DFT results

At the HISS level, a (100)-oriented SrPt2CuGa surface (I-4m2) (4.2 Å slab) (remark: doubtful: it includes the strain energy of another functional's geometry) shows an E_surf of 1.0 J m⁻².
At the r²SCAN level, an I-on-S substitution (I_S) (site 3 of 6) in HfTaSnS6 (P3m1) (1 of 24 replaced) (remark: doubtful: it includes the strain energy of another functional's geometry) shows a substitutional energy of 1.0 eV.